First-principles data

crystal, symmetry, system, functional, remark, result
Hf2Ti2O, P-3m1, -, hybrid DFT (HSE06), -, mean atomic volume 16.4 Å^3/atom
Ga2AlBi3, Pmm2, -, PET-OMAD-S (machine-learned potential), -, formation energy from the elements 0.08 eV per atom
Ruddlesden-Popper dibarium stannate, -, +0.8% biaxial strain parallel to (001), r2SCAN+rVV10, -, calculated VBM–CBM gap 3.36 eV
Na2CdSbH, P4/mmm, -, vdW-DF2, without LO-TO splitting, highest-frequency Γ mode without LO–TO splitting 745 cm-1